amorphous InGaZnO4, In atom (bonded to 5 O; to 6 O without the defect; 2.57 Å from the defect) at an O vacancy (charge 0; the missing O was bonded to 3 In and 1 Ga; nearest metals Ga at 1.8 Å, In at 2.0 Å, In at 2.3 Å, In at 2.6 Å and Ga at 3.6 Å) | HSE06 on r²SCAN geometries (remark: such values missed their lab check, which had only other elements; a learned potential made the glass; it may ionize in a larger cell; the sign means little, as η is near 1) | ¹¹⁵In quadrupolar coupling constant C_Q -187 MHz